DFT results

| compound | system | theory | remark | result |
|---|---|---|---|---|
| cyclo[CCH$_2$CH$_2$CHCH(O)CH$_2$CH$_2$CH]_ad + O_ad → cyclo[CCCH$_2$CH$_2$CH(O)CHCH$_2$CH$_2$]_ad + OH_ad on the (211) surface of Ir | - | harmonic transition-state theory on optB88-vdW//rev-vdW-DF2 | the same calculation in rev-vdW-DF2 missed its lab check on barriers | base-10 logarithm of the per-site forward rate constant in s⁻¹ at 200 °C and unit coverages -3.0; base-10 logarithm of the per-site forward rate constant in s⁻¹ at 300 °C and unit coverages -0.2; base-10 logarithm of the per-site forward rate constant in s⁻¹ at 400 °C and unit coverages 1.8; log10 of the reverse rate coefficient in s⁻¹ per surface site at 300 °C, for unit coverages of the reacting species -2.2 |
| CH$_3$OH* → CH$_3$* + OH* on CO/Rh(111) (CO precoverage = 9.9 nm⁻²) | supercell area of 1.01 nm² | harmonic transition-state theory on r²SCAN+rVV10//rev-vdW-DF2 | the same calculation in rev-vdW-DF2 missed its lab check on clean surfaces' barriers; the barrier may be too high, as the path starts above the reactants' lowest state; the slab's lower magnetic state isn't used | 200 °C forward rate constant, log10(k/s⁻¹) -8.7; 300 °C forward rate constant, log10(k/s⁻¹) -4.9; 400 °C forward rate constant, log10(k/s⁻¹) -2.1; log10 of the reverse rate coefficient in s⁻¹ per surface site at 300 °C, for unit coverages of the reacting species -1.4; log10(s$_r$) at 300 °C, with s$_r$ the reactive sticking coefficient without blocking by the layer -13.8 |
| Al(CH$_3$)F(ads) → Al(CH$_3$)(ads) + F(ads) on the Mo(321) surface | - | harmonic transition-state theory on optB88-vdW//rev-vdW-DF2 | the same calculation in rev-vdW-DF2 missed its lab check on barriers | 200 °C forward rate constant, log10(k/s⁻¹) 12.1; 300 °C forward rate constant, log10(k/s⁻¹) 12.2; 400 °C forward rate constant, log10(k/s⁻¹) 12.3; log10 of the reverse rate coefficient in s⁻¹ per surface site at 300 °C, for unit coverages of the reacting species 10.2 |
| surface reaction SiClOCH(CH$_2$N(CH$_3$)$_2$)(CH$_3$)(ads) → SiOCH(CH$_2$N(CH$_3$)$_2$)(CH$_3$)(ads) + Cl(ads) on δ-Ni$_2$Si(100) (Ni termination, b < a < c setting) | - | harmonic transition-state theory on RPBE//rev-vdW-DF2 | the barrier may be far too high, as the path may not begin at the reactant's lowest pose | 200 °C forward rate constant, log10(k/s⁻¹) 6.6; 300 °C forward rate constant, log10(k/s⁻¹) 7.6; 400 °C forward rate constant, log10(k/s⁻¹) 8.4; log10 of the reverse rate coefficient in s⁻¹ per surface site at 300 °C, for unit coverages of the reacting species 7.8 |